DFT results

1. B_C defect near the polar-face SiO2/4H-SiC interface, 1.3 Å into the 4H-SiC from interface 1, the Si face, (0001), of 4H-SiC against SiO2: TASK (remark: one site in one model; shallow levels aren't counted) equilibrium charge state for EF = E_VBM of 4H-SiC 0.00 e, stable charge q for a Fermi energy at the 4H-SiC conduction-band edge -1 e